{"formula": "AgGeTeSe", "sg": "P4mm", "xc": "r2SCAN+rVV10", "wavelength of the reflectance dip [nm]": 670, "R_min at the reflectivity dip [%]": 26}